Calculations on Sr2TiNbO6 (space group P4/mmm) with MACE-MPA-0 (machine-learned potential) yield a cell volume per atom of 13.0 Å³/atom.
Calculations on hexagonal KCaCO₃F(112̄0) (space group No. 187) (5.1 Å film) with GGA-PBEsol yield a nearest-neighbor distance averaged over all atoms of 1.772 Å, a vertical distance between the film's topmost and bottommost nuclei of 4.461 Å and a shortest interatomic contact of 1.263 Å.